Task: estimate the DFT-r2SCAN result for the (100) surface of Pd2CoSi (space group Pnma).
Answer: surface energy 1.57 J/m2

Q: What does DFT-r2SCAN give for a (011) slab of RuNaO3 (space group Pnma, #62) (remark: perhaps lowered by a distortion)?
A: The surface energy is 1.12 J/m2.

Task: estimate the DFT-r2SCAN result for a (30-31) slab of V3Se4 (space group P6_3/m, #176).
Answer: surface energy 0.64 J/m2

Q: What does DFT-r2SCAN give for a (112) slab of MnCoN2 (space group I-42d, #122)?
A: The surface energy is 1.40 J/m2.

Q: What does DFT-r2SCAN give for the (10-11) surface of ZnGe(NH3)2(NH)S2 (space group R3) (remark: may be polar)?
A: The surface energy is 0.16 J/m2.

Q: What does DFT-r2SCAN give for the (301) surface of W2CoB2 (space group P4/mbm) (no spin)?
A: The surface energy is 3.40 J/m2.

Q: What does DFT-r2SCAN give for the (210) surface of Cs6MgSn8 (space group Pa-3)?
A: The surface energy is 0.22 J/m2.

Q: What does r²SCAN+rVV10 give for the (231) surface of Ni4Pd (space group I4/m)?
A: The surface energy is 2.49 J/m2.

Task: estimate the r²SCAN+rVV10 result for a (001) slab of Nb2O2BrF5 (space group P-1, #2).
Answer: surface energy 0.06 J/m2

Q: What does DFT-r2SCAN give for a (001) slab of BeYO2F (space group Pnma, #62) (remark: perhaps lowered by a distortion)?
A: The surface energy is 0.21 J/m2.

Task: estimate the DFT-r2SCAN result for a (11-23) slab of TcCoO3 (space group R3c, #161) (remark: may be polar).
Answer: surface energy 1.58 J/m2

Q: What does r²SCAN+rVV10 give for a (40-1) slab of FeCsSe2 (space group C2/m, #12)?
A: The surface energy is 0.29 J/m2.

Task: estimate the DFT-r2SCAN result for the (102) surface of LiBrF4 (space group P4/nmm).
Answer: surface energy 0.05 J/m2

Q: What does DFT-r2SCAN give for a (331) slab of Fe5Mn (space group F-43m, #216)?
A: The surface energy is 2.18 J/m2.

Q: What does DFT-r2SCAN give for the (10-11) surface of FeGa2Al6 (space group P-62m)?
A: The surface energy is 1.08 J/m2.

Task: estimate the DFT-r2SCAN result for the (100) surface of Sc3Pt4In (space group Pmma).
Answer: surface energy 1.19 J/m2

Task: estimate the DFT-r2SCAN result for a (111) slab of ReZrSi (space group P4/nmm, #129).
Answer: surface energy 1.73 J/m2

Q: What does DFT-r2SCAN give for a (111) slab of MoAlNd2O6 (space group P2_1/c, #14)?
A: The surface energy is 1.46 J/m2.

Q: What does DFT-r2SCAN give for a (10-11) slab of Hg2La (space group P6/mmm, #191)?
A: The surface energy is 0.72 J/m2.

Task: estimate the r²SCAN+rVV10 result for the (100) surface of C5H5N3S3 (space group C2/c).
Answer: surface energy 0.16 J/m2

Q: What does r²SCAN+rVV10 give for a (102) slab of Bi3CoSr8N3 (space group P4/mmm, #123)?
A: The surface energy is 0.88 J/m2.

Task: estimate the DFT-r2SCAN result for a (201) slab of AlAu5Cu2 (space group Pbam, #55).
Answer: surface energy 0.99 J/m2

Q: What does DFT-r2SCAN give for the (100) surface of rutile-type ZrO2 (space group P42/mnm)?
A: The surface energy is 1.33 J/m2.
When ZrO2 (monoclinic, P21/c) is measured, the mean surface energy is 1.9 J/m² (surface enthalpy, derived from experimental data).

Q: What does DFT-r2SCAN give for the (0001) surface of Na2Hg3Ge2 (space group R-3m)?
A: The surface energy is 0.26 J/m2.

Q: What does r²SCAN+rVV10 give for a (011) slab of TaLaON2 (space group Ima2, #46) (remark: may be polar)?
A: The surface energy is 1.87 J/m2.

Q: What does DFT-r2SCAN give for a (11-20) slab of MoLaN3 (space group P31c, #159)?
A: The surface energy is 0.83 J/m2.

Q: What does DFT-r2SCAN give for a (010) slab of Co3NdLa (space group Cmc2_1, #36)?
A: The surface energy is 0.64 J/m2.

Task: estimate the r²SCAN+rVV10 result for a (110) slab of C5H4 (space group I-42m, #121).
Answer: surface energy 0.15 J/m2

Task: estimate the r²SCAN+rVV10 result for a (010) slab of TeO2 (space group P2_12_12_1, #19).
Answer: surface energy 0.65 J/m2

Q: What does DFT-r2SCAN give for the (110) surface of Co7Pt (space group Fm-3m)?
A: The surface energy is 2.39 J/m2.

Task: estimate the DFT-r2SCAN result for a (0001) slab of Co2CrVSi2 (space group P-62m, #189).
Answer: surface energy 2.43 J/m2

Q: What does DFT-r2SCAN give for a (0001) slab of AlFeMn (space group P6_3/mmc, #194) (remark: perhaps lowered by a distortion)?
A: The surface energy is 1.91 J/m2.